DFT results

Formula; Space group; System; Theory; Result
rhombohedral MoScSr3O6; R-3c, No. 167; -; HSE06; computed bandgap 2.38 eV
Ag3PtSbTe4; P21; -; r²SCAN+rVV10; V/N 24.8 Å³ per atom
orthorhombic NbTi2Zr; Pbcm, No. 57; -; r2SCAN; "crystal density 6.13 g/cm3; decomposition energy (negative if stable) 43 meV/atom; E_coh per atom 5.33 eV atom⁻¹; N(EF) 1.10 per eV per atom"
V2Co3RhGa2; Pn-3m; double counting: fixed, bands: pbesol, kelvin: 600; PBEsol+DMFT at 600 K with a fixed double counting, paramagnetic; "gap in the paramagnetic DMFT spectral function 0.0 eV; correlation-induced mass enhancement calculated with DMFT 2.08; Sommerfeld coefficient γ per formula unit from DMFT 77.2 mJ/(mol K²); largest screened local moment along one axis from paramagnetic DMFT 0.69 μB; largest DMFT instantaneous local moment m_inst along the spin quantisation axis 1.87 μB"
LaGa3O3; P1; -; r2SCAN; "crystal density 6.53 g/cm3; decomposition energy (negative if stable) 68 meV/atom; E_coh per atom 5.05 eV atom⁻¹; N(EF) 0.10 per eV per atom"
monoclinic Ta2IrO7; C2/c, No. 15; -; r²SCAN+rVV10; "maximum local moment m_max 0.25 μB; net magnetization 0.00 T; magnitude of the spin polarisation P at the Fermi energy 0.00 %; lowest energy among non-FM spin configurations, referenced to FM -12 meV per magnetic atom"
monoclinic ZnAgBSe3; Pc, No. 7; -; r²SCAN+rVV10; V/N 20.1 Å³ per atom
AgHf2O3(BO3); C2/c; -; r2SCAN; "crystal density 8.39 g/cm3; decomposition energy (negative if stable) 48 meV/atom; E_coh per atom 6.79 eV atom⁻¹"
(113)-oriented tetragonal AgPd4Mn surface; P4/mmm, No. 123; -; PBEsol; workfunction 4.97 eV
monoclinic TiCeO4; C2/c, No. 15; -; r2SCAN; bulk modulus K 176 GPa
tetragonal Al8Pd2NiCoFe4; P4/mmm, No. 123; -; r²SCAN+rVV10; magnetization M 0.16 μB per atom
monoclinic Au2Sr3O4; C2/m, No. 12; -; r2SCAN; V/N 17.9 Å³ per atom